First-principles data

We ran r2SCAN meta-GGA on HfRh4Zn2 in Cmmm and found that its shear modulus G is 89 GPa and its E-modulus is 231 GPa.
When Be2TeSe in I-42d is calculated with r2SCAN+rVV10, the cell volume per atom is 19.6 A^3/atom.